With r²SCAN, we obtain for Cs2LiYF6 (Fm-3m, no. 225) a ρ of 4.64 g/cm3, a decomposition energy ΔEd (compound minus competing phases) of 31 meV atom⁻¹ and a cohesive energy of the solid of 4.82 eV per atom. Calculations on Ba5CAs2 (I-42d, no. 122) with r²SCAN yield a formation energy of -0.83 eV per atom.